Simulation summary

Ni2Fe5 [C2/m, #12], (100) surface, 4.1 Å film
functional: DFT-PBE
net magnetization: 2.15 Bohr magnetons per atom

NiClI [R3m], sheet, 1 layer
functional: PBE+D3(BJ)
net magnetization: 0.67 Bohr magnetons per atom